With LDA, we obtain for AlGaIn2O6 (R3) (+1.5% uniaxial deformation along [11-20]) a calculated smallest direct gap of 2.057 eV.